Simulation summary

When the reaction [C3H7O]* + HfCp(NMe2)3 → NMe2* + [C3H7O]Hf(C5H5)(NMe2)2 (HfCp(NMe2)3 = (cyclopentadienyl)tris(dimethylamido)hafnium) at a full inhibitor layer of isopropanol (bound by iPrOH → C3H7O* + ½ H2; 4.0 per nm²) on clean (110) facet of W (1.48 nm² cell, gas at 10 Pa) is calculated with transition-state theory on r2SCAN+rVV10 (remark: not checked against measurements; a structure isn't fully relaxed; an inhibitor lifts off the surface, over an unknown barrier; an upper limit; from a constrained structure, not a true saddle; the final products' energy is unknown; the true top may be higher; with estimated vibrations), the log10(r_net / s⁻¹) per site at 150 °C, competing reactions neglected is -28.4, the log10(r_net / s⁻¹) per site at 250 °C, competing reactions neglected is -24.4 and the log10(r_net / s⁻¹) per site at 350 °C, competing reactions neglected is -21.6.